Simulation summary

Compound, Space group, Theory, Theoretical band-gap energy [eV]
tetragonal NiCo16FeS16, "P4/mmm, #123", DFT-HSE06, 0.0
monoclinic CrMo2S4, "C2/c, #15", DFT-HSE06, 0.3
orthorhombic K2Ag2TiTe4, "C222, #21", DFT-HSE06, 1.4
cubic LiBa4U3O12, "Im-3m, #229", r2SCAN+U, 2.5